r2SCAN with HSE06 band edges predicts that Be on B's site in MgB2C2 (Cmce) (site 8f at 0 0.09 0.22) (remark: further charges may be stable) has a transition level above valence band (0/-1) of 0.34 eV and a transition level below conduction band (0/-1) of 1.55 eV.
DFT (r2SCAN) gives a (130)-oriented surface of kononovite (FMgNaO4S) (terminated by 2 O over OF, from the bulk band edges) an ionization potential of 7.79 eV.
hybrid DFT (HSE06) predicts that lithium replacing zinc in Ba3N2OZn (P4/mmm) has a transition level above valence band (0/-1) of 0.33 eV and a transition level below conduction band (0/-1) of 0.96 eV.
r2SCAN with HSE06 band edges gives selenium replacing bromine in Br3Cu3P4S3 (Pnma) (8d: 0.2, 0.05, 0.84) (remark: further charges may be stable) a transition level above valence band (0/-1) of 1.31 eV and a transition level below conduction band (0/-1) of 1.40 eV.
DFT (r2SCAN) predicts that a (100)-oriented surface of AsS4Sc6 (Cmcm) (terminated by AsS4Sc6 over AsS4Sc6) has a surface energy of 1.31 J/m².
hybrid DFT (HSE06) gives carbon replacing silicon neighboring sulfur replacing oxygen in alpha-quartz O2Si (remark: C_Si–S_O can rearrange into a lower defect; the host may rearrange around C_Si–S_O(+2)) a net spin moment (charge +2) of 0 μB.
r2SCAN+rVV10 gives the (0001) surface of SnSe2 (R-3m) (ending in Se over Sn, from the bulk band edges) an ionization potential of 6.25 eV.
r2SCAN+rVV10 with HSE06 band edges predicts that Al vacancy in AgMg2AlSe4 (I-42m) (in the growth that favours it most) (remark: further charges may be stable) has a formation energy with Fermi level in mid gap of 2.67 eV.
DFT (r2SCAN) gives the (10-10) surface of CaIn2P2 (P63/mmc) (ending in In (out of InP) over P (out of InP) and Ca, from the bulk band edges) an electron affinity of 2.22 eV.
r2SCAN+U gives a (110)-oriented surface of O6SbSnV (P42nm) (terminated by 3 O over Sn2V2Sb2O6) an empty surface states below conduction bottom of 0.21 eV and a tensile surface stress averaged over directions of -0.3 N/m.
hybrid DFT (HSE06) gives a (001)-oriented surface of Mg7NiO8 (P4/mmm) (terminated by MgNiO2 over Mg2O2, from the bulk band edges) an electron affinity of 0.66 eV.
r2SCAN+rVV10 predicts that SeTeTi (P3m1) has a formation energy of -1.08 eV per atom.
r2SCAN+rVV10 with HSE06 band edges predicts that silicon replacing phosphorus in AsP5 (Cm) (under growth conditions most conducive to the defect, on the 2a site at (0.6, 0, 0.7)) has a formation energy with Fermi level in mid gap of 0.84 eV.
r2SCAN with HSE06 band edges predicts that wurtzite-stannite Cu2GeHgS4 has a p type limit above valence band of 0.16 eV and a n type limit below conduction band of 0.34 eV.
DFT (r2SCAN) gives a random alloy of Y2O2.812Se0.188 (Ia-3) a formation energy of -3.67 eV per atom.
r2SCAN with HSE06 band edges gives a boron vacancy defect in B2CS (I-42d) a transition level above valence band (+1/0) of 0.12 eV, a transition level below conduction band (+1/0) of 2.10 eV, a transition level above valence band (0/-1) of 0.66 eV and a transition level below conduction band (0/-1) of 1.56 eV.
DFT (r2SCAN) gives the (101) surface of Fe2MnAl (I4mm) (ending in half a plane of Fe over Mn) a work function of 3.80 eV.
DFT (r2SCAN) predicts that a random alloy of Ni0.75Ag2.25Pt (Pm-3m) has a volume of 15.6 Å³ per atom.
r2SCAN with HSE06 band edges gives Ga on Ge's site in KGeH3 (P21/m) (in equilibrium with the phases into which the crystal would decompose) (remark: further charges may be stable) a formation energy with Fermi level at valence band top (charge +1) of -0.86 eV, a formation energy with Fermi level at valence band top (charge 0) of 1.15 eV and a formation energy with Fermi level at valence band top (charge -1) of 3.00 eV.
r2SCAN+rVV10 with HSE06 band edges gives lithium replacing strontium in S4SeSr5 (C2/m) (on the 4i (0.4, 0, 0.6) site) a transition level above valence band (0/-1) of 0.67 eV and a transition level below conduction band (0/-1) of 2.62 eV.
DD-RSH-CAM predicts that germanium on the magnesium site in Ge2MgO5 (P-1) (remark: further charges may be stable) has a transition level above valence band (+2/0) of 4.40 eV and a transition level below conduction band (+2/0) of 2.01 eV.
r2SCAN with HSE06 band edges predicts that a gallium vacancy defect in brownmillerite GaO5ScSr2 (remark: further charges may be stable) has a transition level above valence band (0/-2) of 1.61 eV, a transition level below conduction band (0/-2) of 2.89 eV, a transition level above valence band (-2/-3) of 1.91 eV and a transition level below conduction band (-2/-3) of 2.60 eV.
DFT (r2SCAN) gives a neutral gallium vacancy defect in GaHf5Sb3 (P63/mcm) (gallium chemical potential at its upper limit) a formation energy of 1.50 eV.
hybrid DFT (HSE06) gives O on As's site in ZnInAsTe (R3m) a transition level above valence band (+1/0) of 0.97 eV and a transition level below conduction band (+1/0) of 0.04 eV.
DFT (r2SCAN) gives a (10-11)-oriented surface of hexagonal H3HoO3 (terminated by a half-occupied layer of H over O, a half-occupied layer of H and O, from the bulk band edges) (remark: 4f levels left out) an ionization potential of 5.27 eV.
DFT (r2SCAN) gives a (110)-oriented surface of rutile O2Sn (terminated by O over Sn2O2) a surface energy of 1.35 J/m².
DFT (r2SCAN) predicts that a (11-20)-oriented surface of CuLaO3 (R-3c) (terminated by 2 O over O) has an outer atoms move out from slab middle (O) of -0.24 Å.
r2SCAN with HSE06 band edges gives manganese replacing aluminum in chalcopyrite AgAlSe2 (I-42d) (remark: further charges may be stable) a unpaired electrons (charge 0) of 4 and a unpaired electrons (charge -1) of 5.
r2SCAN with HSE06 band edges gives interstitial oxygen in xenotime O4PY a unpaired electrons (charge +1) of 1, a unpaired electrons (charge 0) of 0.00, a unpaired electrons (charge -1) of 1 and a unpaired electrons (charge -2) of 0.00.
r2SCAN+rVV10 with HSE06 band edges gives zinc on the cadmium site in Cd2Te3Zn (Cc) (under growth conditions most conducive to the defect, on the 4a site at (0.0, 0.25, 0.5)) a formation energy with Fermi level in mid gap of 0.06 eV.
hybrid DFT (HSE06) predicts that a (110)-oriented surface of F8MgZn3 (Cm) (terminated by F over F and Mg, from the bulk band edges) has an ionization potential of 9.52 eV.
DFT (r2SCAN) gives a (001)-oriented surface of RuV2 (I4/mmm) (terminated by a half-occupied layer of Ru over V) an outer atoms move out from slab middle (Ru) of -0.27 Å.